DFT results

an extra S atom in amorphous TiN, in one cell, at the highest saddle of the easiest endless path, with nearby atoms N 1.66, Ti 2.29, Ti 2.35, Ti 2.47, Ti 2.82 Å away, without zero-point energy by PBEsol on rescaled r2SCAN geometries (remark: not checked against measurements; one hop may have a higher saddle; for H in metallic glasses such barriers are mostly above the measured ones; a learned potential made the glass) → activation energy of permeability (per atom, from triplet-state S₂ gas) 1.67 eV